First-principles data

Crystal & Symmetry & System & Theory & Remark & Result \\
\hline
In2C3N6 & R-3c & - & PBEsol & - & V/N 14.1 A^3/atom \\
barium monosilicide & Cmcm & (100) surface, 7.4 Å thin film & r2SCAN+SOC & doubtful: it includes the strain energy of another functional's geometry & surface energy σ 0.92 J/m² \\
elemental bismuth & - & (11-20) slab, thickness t ≈ 9 Å & PBEsol & - & cell parameter a 4.673 Å; unit-cell parameter b 7.836 Å; average nearest-neighbor distance 3.034 Å; thickness d from the bottommost to the topmost atom 6.553 Å \\
WVS4 & P-6m2 & neutral W vacancy, 24-atom cell, from the pure elements & LDA & doubtful: it includes the strain energy of another functional's geometry & E_f 6.55 eV \\